At the PET-OMat-S (machine-learned potential) level, ScHf4Rh5 (space group P4/mmm) shows a ΔHf of -0.88 eV per atom.
According to SCAN+rVV10, OsAlO4 (space group P21/c) (remark: doubtful: it includes the strain energy of another functional's geometry) has a ΔHf of -2.04 eV per atom.
At the PET-OMat-S (machine-learned potential) level, YbNiGa (space group Pnma) shows a ΔHf of -0.67 eV per atom.
According to HSE, Pt4NiAg (space group P4/mmm) (remark: doubtful: it includes the strain energy of another functional's geometry) has a ΔHf of -0.15 eV per atom.
At the optPBE-vdW level, LaIrAl (space group Pnma) (remark: doubtful: it includes the strain energy of another functional's geometry) shows a ΔHf of -0.90 eV per atom.
According to HSE, CaNiRuGe2 (space group I-4m2) (remark: doubtful: it includes the strain energy of another functional's geometry) has a ΔHf of -0.59 eV per atom.
At the PET-OMat-S (machine-learned potential) level, Pd3Au2Al (space group Cmmm) shows a ΔHf of -0.47 eV per atom.
According to OFR2, B2NP (space group R3m) (remark: doubtful: it includes the strain energy of another functional's geometry) has a ΔHf of -0.41 eV per atom.
According to vdW-DF2, V4Mo5 (space group C2/m) (remark: doubtful: it includes the strain energy of another functional's geometry) has a ΔHf of -0.06 eV per atom.
At the r²SCAN level, YMn2GeSi (space group I4mm) (remark: doubtful: it includes the strain energy of another functional's geometry) shows a ΔHf of -0.57 eV per atom.
At the r²SCAN level, Sc4TiIr5 (space group P4/mmm) shows a ΔHf of -1.08 eV per atom.
At the LDA level, Sr2SnSb2 (space group Cmc21) (remark: doubtful: it includes the strain energy of another functional's geometry) shows a ΔHf of -0.82 eV per atom.
At the r2SCAN-L level, a 2D sheet of Pt4S3Se5 (space group Pm) (1-layer-thick film) (remark: doubtful: it includes the strain energy of another functional's geometry) shows a ΔHf of -0.38 eV per atom.
According to GGA-PBEsol, Ti10TaNbSb4 (space group I-42m) has a ΔHf of -0.41 eV per atom.
In experiments on CaO2 (I4/mmm), the formation enthalpy is -157.5 kcal/mol. According to HSE, CaO2 (space group C2/c) has a ΔHf of -1.98 eV per atom.
According to r²SCAN, Ca7MgC16 (space group Fmmm) has a ΔHf of -0.11 eV per atom.